Calculated properties

Q: What does transition-state theory on HSE06-D3(BJ)//r²SCAN+rVV10 (no better than guessing on published processes) give for the initial uptake of bis(cyclopentadienyl)ruthenium with no inhibitor on Si0.5Ge0.5(100)-(2×1) bearing one H on each dimer atom, paired against amorphous SiO2 with an OH coverage of 4.1 nm⁻² (precursor at 10 Pa) (remark: r2SCAN+rVV10 missed its lab check on sticking probabilities; first steps on ideal surfaces, not a film's selectivity; one patch of a glass that a learned potential made; the slab has a lower form; this approach missed its lab check on selectivity)?
A: The base-10 logarithm of the uptake rate on H-passivated SiGe divided by that on SiO2 at 150 °C is 0.9, the base-10 logarithm of the uptake rate on H-passivated SiGe divided by that on SiO2 at 250 °C is -0.1 and the base-10 logarithm of the uptake rate on H-passivated SiGe divided by that on SiO2 at 350 °C is -0.6.